anatase TiO$_2$, vanadium substituting for Ti, charge +2, spin 1/2, about C1 symmetry, nucleus: O with 3 Ti at 1.91 to 2.00 Å, 2.72 Å from the atom with the most spin, mean of 2 alike | DD-PBE0 on HSE06 geometries (remark: a lower, rearranged state exists) | a$_{iso}$(¹⁷O) -8.08 MHz | A$_{dip}$(¹⁷O) (A∥ = A$_{iso}$ + 2A_dip) -7.15 MHz | spin density integrated over the atom's Voronoi cell 0.042 electrons
Si [#227], N_Si at the (111) extrinsic stacking fault, q = 0, including its carrier, as in heavily doped material | r²SCAN (VASP) | relaxation volume far from the fault -26.0 Å³
Si on Hf's site near the interface of amorphous HfO2 on amorphous SiO2, 0.3 Å into the amorphous HfO2 from interface 2, at a site bonded to 7 O | DFT-HSE06 (remark: one site in one model) | net magnetic moment (spin only) in charge state +1 1 μ_B | Si–O bond length, the shortest bond of the Si atom, in charge state +1 1.579 angstrom | IAO charge on the silicon atom (q = +1) 1.76 e | maximum on-site spin moment from Hirshfeld partitioning, on O, charge state +1 0.59 μ_B
α-quartz SiO$_2$ [#154], Zr$_\text{Si}$–Zr$_\text{Si}$ complex, charge +1, spin 1/2, about C1 symmetry, nucleus: Si with 4 O at 1.60 to 1.62 Å, 3.26 Å from the atom with the most spin | DD-PBE0 on HSE06 geometries | spin density integrated over the atom's Voronoi cell 0.000 electrons
gaseous SiFClI2, name: chlorofluorodiiodosilane | binary-encounter-Bethe (BEB) theory on G0W0 levels//ωB97X-D3(BJ) (remark: not checked against measurements) | k$_{iz}$ (Maxwellian, T$_e$ = 2 eV) 5.6e-16 m³/s | k$_{iz}$ (Maxwellian, T$_e$ = 3 eV) 4.6e-15 m³/s | k$_{iz}$ (Maxwellian, T$_e$ = 5 eV) 2.8e-14 m³/s | k$_{iz}$ (Maxwellian, T$_e$ = 10 eV) 1.4e-13 m³/s
GaS homobilayer, both layers in the same orientation, stacked AbbA AbbA, P = 2 GPa along the layer normal, ABC notation starting at the bottom, uppercase for anion sites | r²SCAN+rVV10 (remark: not checked against measurements) | energy (enthalpy) referenced to the AbbA BccB stacking 145.38 meV per unit cell | van der Waals gap (distance between facing atomic planes) 3.498 angstrom
amorphous Al$_2$O$_3$ with 7.2 F/nm², ligand transfer F* + AlCl3 → Cl* + AlFCl2, which hands Cl to a top Al atom (originally bonded to 2 O and 2 F), lateral cell area of 1.11 nm² | ωB97M-V//r²SCAN+rVV10 (remark: not checked against measurements; one patch of a glass that a learned potential made; the surface is metastable, as it has a lower form) | adsorption energy before reaction (negative if bound) -1.97 eV | net reaction energy including product desorption, relative to the separated reactants -0.02 eV | energy of reaction from the isolated reactants to the adsorbed products, without desorption -1.79 eV | ΔE$_{des}$ of the gaseous product 1.77 eV
the reaction CH3NC(CH3)O* → CH3CNCH3* + O* on Cu(111) | RPBE//rev-vdW-DF2 | forward barrier E$_a$,fwd, referenced to the adsorbed reactant 2.15 eV